Relaxed structures from a DFT study of MgF2 (P42/mnm); rutile-type structure, in tension along [110]

They can include metastable forms, forms that only their symmetry keeps from distorting, and reference structures, such as a clean host or a free molecule. Many lattices were held, and may come from another functional.

The crystal (MgF2), relaxed in r2SCAN with its tensile strain held at 1% and its other strains free:
{"group": "Cmmm", "cell": {"a": 6.519, "b": 6.585, "c": 3.026}, "sites": [["F", "4h", 0.197, 0, 0.5], ["F", "4i", 0, 0.3029, 0], ["Mg", "2a", 0, 0, 0], ["Mg", "2c", 0, 0.5, 0.5]]}

The crystal (MgF2), relaxed in r2SCAN with its tensile strain held at 2.5% and its other strains free:
{"group": "Cmmm", "cell": {"a": 6.52, "b": 6.683, "c": 3.013}, "sites": [["F", "4h", 0.197, 0, 0.5], ["F", "4i", 0, 0.303, 0], ["Mg", "2a", 0, 0, 0], ["Mg", "2c", 0, 0.5, 0.5]]}

The crystal (MgF2), relaxed in r2SCAN with its tensile strain held at 5% and its other strains free:
{"group": "Cmmm", "cell": {"a": 6.521, "b": 6.846, "c": 2.996}, "sites": [["F", "4h", 0.1968, 0, 0.5], ["F", "4i", 0, 0.3038, 0], ["Mg", "2a", 0, 0, 0], ["Mg", "2c", 0, 0.5, 0.5]]}

The crystal (MgF2), relaxed in r2SCAN with its tensile strain held at 7.5% and its other strains free:
{"group": "Cmmm", "cell": {"a": 6.52, "b": 7.009, "c": 2.982}, "sites": [["F", "4h", 0.1963, 0, 0.5], ["F", "4i", 0, 0.3055, 0], ["Mg", "2a", 0, 0, 0], ["Mg", "2c", 0, 0.5, 0.5]]}

The crystal (MgF2), relaxed in r2SCAN with its tensile strain held at 10% and its other strains free:
{"group": "Cmmm", "cell": {"a": 6.522, "b": 7.172, "c": 2.971}, "sites": [["F", "4h", 0.1957, 0, 0.5], ["F", "4i", 0, 0.3083, 0], ["Mg", "2a", 0, 0, 0], ["Mg", "2c", 0, 0.5, 0.5]]}

The crystal (MgF2), relaxed in r2SCAN with its tensile strain held at 12.5% and its other strains free:
{"group": "Cmmm", "cell": {"a": 6.524, "b": 7.335, "c": 2.962}, "sites": [["F", "4h", 0.1948, 0, 0.5], ["F", "4i", 0, 0.3119, 0], ["Mg", "2a", 0, 0, 0], ["Mg", "2c", 0, 0.5, 0.5]]}

The crystal (MgF2), relaxed in r2SCAN with its tensile strain held at 17.5% and its other strains free:
{"group": "Cmmm", "cell": {"a": 6.537, "b": 7.661, "c": 2.953}, "sites": [["F", "4h", 0.1926, 0, 0.5], ["F", "4i", 0, 0.3215, 0], ["Mg", "2a", 0, 0, 0], ["Mg", "2c", 0, 0.5, 0.5]]}

The crystal (MgF2), relaxed in r2SCAN with its tensile strain held at 15% and its other strains free:
{"group": "Cmmm", "cell": {"a": 6.531, "b": 7.498, "c": 2.956}, "sites": [["F", "4h", 0.1938, 0, 0.5], ["F", "4i", 0, 0.3163, 0], ["Mg", "2a", 0, 0, 0], ["Mg", "2c", 0, 0.5, 0.5]]}

The crystal (MgF2), relaxed in PBEsol with its tensile strain held at 1% and its other strains free:
{"group": "Cmmm", "cell": {"a": 6.551, "b": 6.617, "c": 3.047}, "sites": [["F", "4h", 0.1966, 0, 0.5], ["F", "4i", 0, 0.3033, 0], ["Mg", "2a", 0, 0, 0], ["Mg", "2c", 0, 0.5, 0.5]]}

The crystal (MgF2), relaxed in PBEsol with its tensile strain held at 2.5% and its other strains free:
{"group": "Cmmm", "cell": {"a": 6.554, "b": 6.715, "c": 3.034}, "sites": [["F", "4h", 0.1966, 0, 0.5], ["F", "4i", 0, 0.3035, 0], ["Mg", "2a", 0, 0, 0], ["Mg", "2c", 0, 0.5, 0.5]]}

The crystal (MgF2), relaxed in PBEsol with its tensile strain held at 5% and its other strains free:
{"group": "Cmmm", "cell": {"a": 6.554, "b": 6.879, "c": 3.015}, "sites": [["F", "4h", 0.1963, 0, 0.5], ["F", "4i", 0, 0.3044, 0], ["Mg", "2a", 0, 0, 0], ["Mg", "2c", 0, 0.5, 0.5]]}

The crystal (MgF2), relaxed in PBEsol with its tensile strain held at 7.5% and its other strains free:
{"group": "Cmmm", "cell": {"a": 6.556, "b": 7.043, "c": 3.001}, "sites": [["F", "4h", 0.1958, 0, 0.5], ["F", "4i", 0, 0.3062, 0], ["Mg", "2a", 0, 0, 0], ["Mg", "2c", 0, 0.5, 0.5]]}

The crystal (MgF2), relaxed in PBEsol with its tensile strain held at 10% and its other strains free:
{"group": "Cmmm", "cell": {"a": 6.558, "b": 7.206, "c": 2.989}, "sites": [["F", "4h", 0.195, 0, 0.5], ["F", "4i", 0, 0.3091, 0], ["Mg", "2a", 0, 0, 0], ["Mg", "2c", 0, 0.5, 0.5]]}

The crystal (MgF2), relaxed in PBEsol with its tensile strain held at 12.5% and its other strains free:
{"group": "Cmmm", "cell": {"a": 6.565, "b": 7.37, "c": 2.981}, "sites": [["F", "4h", 0.194, 0, 0.5], ["F", "4i", 0, 0.313, 0], ["Mg", "2a", 0, 0, 0], ["Mg", "2c", 0, 0.5, 0.5]]}

The crystal (MgF2), relaxed in PBEsol with its tensile strain held at 17.5% and its other strains free:
{"group": "Cmmm", "cell": {"a": 6.582, "b": 7.698, "c": 2.971}, "sites": [["F", "4h", 0.1918, 0, 0.5], ["F", "4i", 0, 0.3226, 0], ["Mg", "2a", 0, 0, 0], ["Mg", "2c", 0, 0.5, 0.5]]}

The crystal (MgF2), relaxed in PBEsol with its tensile strain held at 15% and its other strains free:
{"group": "Cmmm", "cell": {"a": 6.572, "b": 7.534, "c": 2.974}, "sites": [["F", "4h", 0.193, 0, 0.5], ["F", "4i", 0, 0.3174, 0], ["Mg", "2a", 0, 0, 0], ["Mg", "2c", 0, 0.5, 0.5]]}

The crystal (MgF2), relaxed in RPBE with its tensile strain held at 1% and its other strains free:
{"group": "Cmmm", "cell": {"a": 6.746, "b": 6.814, "c": 3.116}, "sites": [["F", "4h", 0.1957, 0, 0.5], ["F", "4i", 0, 0.3044, 0], ["Mg", "2a", 0, 0, 0], ["Mg", "2c", 0, 0.5, 0.5]]}

The crystal (MgF2), relaxed in RPBE with its tensile strain held at 2.5% and its other strains free:
{"group": "Cmmm", "cell": {"a": 6.748, "b": 6.915, "c": 3.104}, "sites": [["F", "4h", 0.1954, 0, 0.5], ["F", "4i", 0, 0.305, 0], ["Mg", "2a", 0, 0, 0], ["Mg", "2c", 0, 0.5, 0.5]]}

The crystal (MgF2), relaxed in RPBE with its tensile strain held at 5% and its other strains free:
{"group": "Cmmm", "cell": {"a": 6.747, "b": 7.083, "c": 3.086}, "sites": [["F", "4h", 0.1947, 0, 0.5], ["F", "4i", 0, 0.3068, 0], ["Mg", "2a", 0, 0, 0], ["Mg", "2c", 0, 0.5, 0.5]]}

The crystal (MgF2), relaxed in RPBE with its tensile strain held at 7.5% and its other strains free:
{"group": "Cmmm", "cell": {"a": 6.756, "b": 7.252, "c": 3.071}, "sites": [["F", "4h", 0.1936, 0, 0.5], ["F", "4i", 0, 0.3097, 0], ["Mg", "2a", 0, 0, 0], ["Mg", "2c", 0, 0.5, 0.5]]}

The crystal (MgF2), relaxed in RPBE with its tensile strain held at 10% and its other strains free:
{"group": "Cmmm", "cell": {"a": 6.765, "b": 7.421, "c": 3.061}, "sites": [["F", "4h", 0.1924, 0, 0.5], ["F", "4i", 0, 0.3135, 0], ["Mg", "2a", 0, 0, 0], ["Mg", "2c", 0, 0.5, 0.5]]}

The crystal (MgF2), relaxed in RPBE with its tensile strain held at 12.5% and its other strains free:
{"group": "Cmmm", "cell": {"a": 6.777, "b": 7.589, "c": 3.051}, "sites": [["F", "4h", 0.1911, 0, 0.5], ["F", "4i", 0, 0.318, 0], ["Mg", "2a", 0, 0, 0], ["Mg", "2c", 0, 0.5, 0.5]]}

The crystal (MgF2), relaxed in RPBE with its tensile strain held at 11.25% and its other strains free:
{"group": "Cmmm", "cell": {"a": 6.771, "b": 7.505, "c": 3.055}, "sites": [["F", "4h", 0.1918, 0, 0.5], ["F", "4i", 0, 0.3155, 0], ["Mg", "2a", 0, 0, 0], ["Mg", "2c", 0, 0.5, 0.5]]}

The crystal (MgF2), relaxed in RPBE with its tensile strain held at 11.87% and its other strains free:
{"group": "Cmmm", "cell": {"a": 6.774, "b": 7.547, "c": 3.053}, "sites": [["F", "4h", 0.1915, 0, 0.5], ["F", "4i", 0, 0.3166, 0], ["Mg", "2a", 0, 0, 0], ["Mg", "2c", 0, 0.5, 0.5]]}

The crystal (MgF2), relaxed in RPBE with its tensile strain held at 15% and its other strains free:
{"group": "Cmmm", "cell": {"a": 6.793, "b": 7.758, "c": 3.043}, "sites": [["F", "4h", 0.1898, 0, 0.5], ["F", "4i", 0, 0.3224, 0], ["Mg", "2a", 0, 0, 0], ["Mg", "2c", 0, 0.5, 0.5]]}

The crystal (MgF2), relaxed in RPBE with its tensile strain held at 17.5% and its other strains free:
{"group": "Cmmm", "cell": {"a": 6.812, "b": 7.927, "c": 3.037}, "sites": [["F", "4h", 0.1884, 0, 0.5], ["F", "4i", 0, 0.3274, 0], ["Mg", "2a", 0, 0, 0], ["Mg", "2c", 0, 0.5, 0.5]]}

The crystal (MgF2), relaxed in RPBE with its tensile strain held at 13.75% and its other strains free:
{"group": "Cmmm", "cell": {"a": 6.785, "b": 7.674, "c": 3.046}, "sites": [["F", "4h", 0.1905, 0, 0.5], ["F", "4i", 0, 0.32, 0], ["Mg", "2a", 0, 0, 0], ["Mg", "2c", 0, 0.5, 0.5]]}
